Simulation summary

Q: What does r²SCAN give for Co$_3$La (R$\bar{3}$m, rhombohedral)?
A: The plasma frequency is 3.13 eV, the Fermi-surface rms average of v$_F$ is 2.87 ×10⁵ m/s, the ρ$_{0λ}$ product is 16.2 ×10⁻¹⁶ Ω m², the lowest free-carrier plasma energy is 1.84 eV, the largest principal plasma frequency is 3.61 eV and the ρλ along the most favorable axis is 12.4 ×10⁻¹⁶ Ω m².

Task: estimate the HSE result for Ta3Se8Br6 (P-1).
Answer: calculated bandgap energy 0.00 eV